{"formula": "amorphous In-Ga oxide (In:Ga = 1:2)", "case": "O atom (neighbours Ga at 1.85 Å (which has 5 O), Ga at 1.93 Å (5 O), In at 2.18 Å (5 O)), defect-free, quenched sample 1, 1 eV broadening, energy scale calibrated to ZnO's measured peak", "xc": "r2SCAN with a full core hole", "remark": "not checked against measurements; a learned potential made the glass", "X-ray absorption cross-section σ at O K-edge peak 1 of 3 [Mb]": 1.20, "O K-edge XANES peak height (absolute cross section, 2nd of 3 peaks) [Mb]": 0.49, "O K-edge NEXAFS cross section at the 3rd of 3 maxima [Mb]": 0.48}
{"formula": "a-In–Ga–Zn–O with cation ratio In:Ga:Zn = 10:1:1", "case": "O atom (neighbours In at 2.05 Å (which has 5 O), In at 2.11 Å (5 O), In at 2.12 Å (6 O)), defect-free, melt-quenched sample 7, broadened by 1 eV, energy scale aligned to the experimental peak of ZnO", "xc": "r2SCAN with half a core hole", "remark": "not checked against measurements; a learned potential made the glass", "X-ray absorption cross-section σ at O K-edge peak 1 of 3 [Mb]": 0.99, "O K-edge XANES peak height (absolute cross section, 2nd of 3 peaks) [Mb]": 0.87, "O K-edge NEXAFS cross section at the 3rd of 3 maxima [Mb]": 0.53}
{"formula": "a-In–Ga–Zn–O with cation ratio In:Ga:Zn = 3:2:1", "case": "O atom (neighbours Ga at 1.85 Å (which has 4 O), Ga at 1.97 Å (5 O), In at 2.25 Å (6 O), In at 2.63 Å (6 O)), defect-free, melt-quenched sample 3, broadened by 1 eV, energy scale aligned to the experimental peak of ZnO", "xc": "LAK with a full core hole on r2SCAN geometries", "remark": "not checked against measurements; a learned potential made the glass", "O K-edge XAS cross section at the maximum of the sole peak [Mb]": 1.34}
{"formula": "amorphous Ga-Zn oxide (Ga:Zn = 1:1)", "case": "O atom (neighbours Ga at 1.81 Å (which has 4 O), Zn at 1.89 Å (4 O), Ga at 1.90 Å (3 O); 2.96 Å from the defect) at an O vacancy (charge 0; the missing O was bonded to 1 Ga and 2 Zn; nearest metals Ga at 1.5 Å, Zn at 1.8 Å, Zn at 2.1 Å, Ga at 2.8 Å and Ga at 3.3 Å), 1 eV broadening, energy scale calibrated to ZnO's measured peak", "xc": "r2SCAN with half a core hole", "remark": "not checked against measurements; a learned potential made the glass", "X-ray absorption cross-section σ at O K-edge peak 1 of 3 [Mb]": 1.34, "O K-edge XANES peak height (absolute cross section, 2nd of 3 peaks) [Mb]": 0.77, "O K-edge NEXAFS cross section at the 3rd of 3 maxima [Mb]": 0.55}
{"formula": "amorphous Ga-Zn-O with Ga:Zn = 1:5", "case": "O atom (neighbours Zn at 1.97 Å (which has 3 O), Zn at 1.98 Å (4 O), Zn at 1.98 Å (3 O), Zn at 1.98 Å (4 O); 2.65 Å from the defect) at an O vacancy (charge 0; the missing O was bonded to 4 Zn; nearest metals Zn at 1.5 Å, Zn at 1.8 Å, Zn at 1.9 Å, Zn at 2.5 Å and Zn at 3.3 Å), broadened by 1 eV, energy scale aligned to the experimental peak of ZnO", "xc": "r2SCAN with a full core hole", "remark": "not checked against measurements; a learned potential made the glass", "X-ray absorption cross-section σ at O K-edge peak 1 of 3 [Mb]": 0.90, "O K-edge XANES peak height (absolute cross section, 2nd of 3 peaks) [Mb]": 0.99, "O K-edge NEXAFS cross section at the 3rd of 3 maxima [Mb]": 0.53}
{"formula": "amorphous In-Ga-O with In:Ga = 1:5", "case": "O atom (neighbours Ga at 1.83 Å (which has 4 O), Ga at 1.95 Å (5 O), Ga at 2.00 Å (4 O), In at 2.62 Å (6 O)), defect-free, melt-quenched sample 5, broadened by 1 eV, energy scale aligned to the experimental peak of ZnO", "xc": "r2SCAN with a full core hole", "remark": "not checked against measurements; a learned potential made the glass", "X-ray absorption cross-section σ at O K-edge peak 1 of 3 [Mb]": 1.21, "O K-edge XANES peak height (absolute cross section, 2nd of 3 peaks) [Mb]": 0.66, "O K-edge NEXAFS cross section at the 3rd of 3 maxima [Mb]": 0.58}
{"formula": "amorphous In-Ga-Zn oxide (In:Ga:Zn = 3:1:1)", "case": "O atom (of a hydroxyl; neighbours Ga at 1.99 Å (which has 6 O), In at 2.21 Å (5 O), In at 2.51 Å (6 O); H at 0.982 Å; 0.98 Å from the defect) at interstitial H (charge +1; as a hydroxyl; nearest metals Ga at 2.4 Å, In at 2.6 Å, In at 2.7 Å, Zn at 2.8 Å and In at 3.0 Å), 1 eV broadening, energy scale calibrated to ZnO's measured peak", "xc": "r2SCAN with half a core hole", "remark": "not checked against measurements; a learned potential made the glass", "X-ray absorption cross-section σ at O K-edge peak 1 of 2 [Mb]": 0.91, "O K-edge XANES peak height (absolute cross section, 2nd of 2 peaks) [Mb]": 1.30}
{"formula": "reduced-density amorphous InGaZnO₄ (ρ = 5.24 g cm⁻³)", "case": "O atom (neighbours Ga at 1.85 Å (which has 5 O), Zn at 1.85 Å (4 O), In at 2.11 Å (5 O)), defect-free, melt-quenched sample 7, broadened by 1 eV, energy scale aligned to the experimental peak of ZnO", "xc": "LAK with a full core hole on r2SCAN geometries", "remark": "not checked against measurements; a learned potential made the glass", "X-ray absorption cross-section σ at O K-edge peak 1 of 2 [Mb]": 1.35, "O K-edge XANES peak height (absolute cross section, 2nd of 2 peaks) [Mb]": 0.35}